{"formula": "distrontium diphosphate", "sg": "No. 12", "xc": "r2SCAN", "remark": "elastically unstable", "density [g/cm³]": 3.58, "experiment": "Sr2P2O7 (α, Pna21): density 3.65 g/cm³ (X-ray)"}